* tetragonal LaBiOTe2 (P4/nmm, no. 129): r2SCAN shifted to the HSE06 gap + spin-orbit coupling n(589 nm) 2.30